Within DFT-r2SCAN, interstitial O in amorphous InGaZnO4 (cooled at 3 K/ps) (charge 0, as a peroxide ion, with O bonded to Zn at 2.08 Å, Ga at 2.20 Å, Zn at 2.21 Å, and O bonded to Ga at 1.93 Å, In at 2.20 Å) (remark: a learned potential made the glass) is found to have an O–O bond length of 1.486 Å, a largest harmonic vibrational wavenumber with only the defect atoms free to move of 865 cm^-1 and a mean Bader charge on those oxygen atoms of -0.71 e.